First-principles data

Compound; Case; Method; Remark; Result
As_Si substituent at a Si dangling-bond site with three N back-bonds near the Si3N4/polar-Al0.25Ga0.75N interfaces; interface 2, Al0.25Ga0.75N (000-1) (N face)/amorphous Si3N4, d = 1.0 Å into the Si3N4; HSE06 hybrid DFT; "one site in one model; includes a wider rearrangement of the stack; this method missed its lab check"; -1/-2 CTL relative to the Al0.25Ga0.75N VBM 3.59 eV
V_Al near the interfaces of SiO2 on polar-terminated Al0.25Ga0.75N; Al0.25Ga0.75N side of interface 2, the N-face (000-1) of Al0.25Ga0.75N facing SiO2, 3.9 Å in, 4 N neighbours; HSE06 hybrid DFT; "one site in one model; a metastable level; the defect moves or rebonds away from this site; not converged with the cell's size; this method missed its lab check"; "+3/+2 CTL relative to the Al0.25Ga0.75N VBM 1.22 eV; trap depth below the Al0.25Ga0.75N conduction band edge, +3/+2 transition 2.50 eV; thermodynamic transition level ε(+3/+2) relative to the valence band maximum of amorphous SiO2 2.15 eV; E_CBM(a-SiO2) − ε(+3/+2) 5.32 eV"
near-interface O interstitial at Al2O3 on Al0.25Ga0.75N(0001); 0.9 Å into the amorphous Al2O3 from interface 1, the Ga face, (0001), of Al0.25Ga0.75N against Al2O3, bonded to 3 Al at charge +1, bonded to 3 Al at charge -2; r2SCAN meta-GGA; "one site in one model; one charge is only metastable; the glass itself may hold the carrier; the defect moves or rebonds away from this site; its depth differs with its charge; the same calculation in HSE06 missed its lab check"; +1/0 CTL relative to the Al0.25Ga0.75N VBM -0.06 eV